Simulation summary

1. Cd$_2$AuGaSe$_4$ (I$\bar{4}$2m, no. 121): r2SCAN density 6.284 g/cm³, mean distance to the nearest neighbour 2.509 Å, lattice constant a 6.031 Å, lattice constant c 11.73 Å, mean distance from the Cd site to its 4 nearest neighbours 2.653 Å
2. MgAg$_2$Zn$_6$ (C2/m, no. 12): r2SCAN density 7.489 g/cm³, mean distance to the nearest neighbour 2.637 Å, lattice constant a 7.538 Å, lattice constant b 4.576 Å, lattice constant c 8.216 Å, β of the conventional cell 98.35 °
3. ordered CdS$_{0.5}$Se$_{0.25}$Te$_{0.25}$ (P$\bar{4}$m2, no. 115): r2SCAN density 5.234 g/cm³, mean distance to the nearest neighbour 2.613 Å, lattice constant a 4.339 Å, lattice constant c 12.14 Å, mean distance from the Cd site to its 4 nearest neighbours 2.650 Å
4. ZnCdNbN3 (Cm): r2SCAN density 6.189 g/cm³, mean distance to the nearest neighbour 1.996 Å, lattice constant a 5.926 Å, lattice constant b 10.14 Å, lattice constant c 11.17 Å, β of the conventional cell 90.38 °
5. Nb$_4$W$_5$Co (P4/mmm, no. 123): r2SCAN density 13.81 g/cm³, mean distance to the nearest neighbour 2.747 Å, lattice constant a 3.213 Å, lattice constant c 15.72 Å, mean distance from the Co site to its 8 nearest neighbours 2.664 Å
6. Sc$_3$Te$_2$S$_2$ (C2/m, no. 12): PBEsol density 4.512 g/cm³, mean distance to the nearest neighbour 2.638 Å, lattice constant a 13.81 Å, lattice constant b 3.904 Å, lattice constant c 6.586 Å, β of the conventional cell 109.7 °
7. ordered HfSi$_{0.5}$Ge$_{0.5}$O$_4$ (I$\bar{4}$m2, no. 119): HSE06 density 7.320 g/cm³, mean distance to the nearest neighbour 1.750 Å, lattice constant a 6.607 Å, lattice constant c 6.086 Å, mean distance from the Hf site to its 8 nearest neighbours 2.187 Å
8. NiSn (C2/m, no. 12): r2SCAN density 8.998 g/cm³, mean distance to the nearest neighbour 2.568 Å, lattice constant a 12.66 Å, lattice constant b 4.100 Å, lattice constant c 5.168 Å, β of the conventional cell 102.4 °